Calculated properties

At the r²SCAN, for one domain at 0 K level, w-BN (space group P63mc) shows a magnitude of d33 along [001] of 1.2 pC/N.
At the Boltzmann equation in r²SCAN+U level, NiHgO2 (space group #166) (temperature: 300) (remark: without scattering by spins) shows a κl,avg at room temperature from r²SCAN+U of 21.3 W/m-K, a κ_lat along the lowest-conductivity axis (T = 300 K, BTE, r²SCAN+U) of 17.15 W/m-K and a κ_lat anisotropy ratio (max/min) at room temperature from BTE calculations using r2SCAN with a Hubbard U correction of 1.72.
At the r²SCAN+rVV10 level, Zn2SnS2Cl4 (space group P-4m2) shows a net spin moment of 0.00 μB/atom.
At the r²SCAN, of the electrons alone, at long wavelengths level, InLiTe2 (space group #26) shows a birefringence of 0.122 and a refractive index of 2.528.
According to r²SCAN+U, NaLiCu2O4 (space group P2/m) has a net spin moment of 0.00 μB/atom.
According to r²SCAN+rVV10, NaAgAl2O4 (space group P21) has a volume per atom of 12.4 Å^3/atom.
According to perturbation theory (r²SCAN), BiMg3N (space group #221) (temperature: 600, bands: hse06, carriers: holes, doping: 19) has an ε∞ used in AMSET of 11.9.
According to r²SCAN, the AgP2(100) surface (space group #14) has an ionisation energy of 4.06 eV.
According to the Bethe-Salpeter equation for an X-ray absorption spectrum (on r²SCAN's bands), NdNO5H2 (space group #2) has a BSE absorption cross-section at the first N K-edge peak of 7.16 Mb.
According to r²SCAN+DMFT at 600 K with a fixed double counting, paramagnetic, with an assumed rate for phonons, Fe4NaP12 (space group #204) (double counting: fixed, bands: r2scan, kelvin: 600) has a DMFT resistivity at 600 K of 206 μΩ-cm.
At the r²SCAN level, 2H-SnS2 (space group P-3m1) shows a crystallographic density Dx of 4.14 g/cm³, an energy relative to competing phases of -82 meV atom⁻¹ and an atomization energy per atom of 3.55 eV atom⁻¹. Experiment gives SnS2 (P-3m1) a density of 4.5 g/cm³ (hexagonal) and a cohesive energy of 3.49 eV per atom (heats of formation).
According to r²SCAN, In3Hg2 (space group #166) has a shear modulus of 9 GPa and a tensile modulus of 24 GPa.